Simulation summary

We ran DFT (r2SCAN) on the (10-4) surface of Lu4Hf3O12 (P-1) and found that its specific surface energy is 1.12 J/m2.

When β-tin selenide is calculated with G0W0@r2SCAN (with r2SCAN's spin-orbit coupling added), the calculated min. direct gap (G0W0, incl. SOC) is 0.84 eV and the calculated offset of the smallest direct gap above the band gap in G0W0 with SOC is 0.21 eV.

When AgSb2Te4 (R-3m, rhombohedral) is calculated with r2SCAN+D4, the bulk elastic modulus is 34 GPa.

When Hf2NTi (Immm, orthorhombic) is calculated with DFT (PBEsol), the bulk elastic modulus is 166 GPa.

We ran DFT (r2SCAN) on Nb36IrSi23 (Pmm2) and found that its formation enthalpy is -0.70 eV/atom.

When N_i in rock-salt magnesium oxide is calculated with the study of a defect (r2SCAN, against HSE06's band edges), the defect formation energy for a midgap Fermi level, minimized over the allowed atomic chemical potentials is 7.40 eV and the midgap interstitial formation energy E_form relative to the elemental phase is 6.37 eV.

We ran DFT (r2SCAN) on pyrochlore gadolinium stannate and found that its modulus of rigidity is 99 GPa and its Young's modulus is 251 GPa.

When AgGaSe3Zn (I-42d, tetragonal) is calculated with HSE06 with spin-orbit coupling, the ΔEg (smallest vertical gap minus band gap, HSE06 with SOC) is 0.00 eV and the HSE06 band gap reduction due to spin-orbit coupling is 0.08 eV.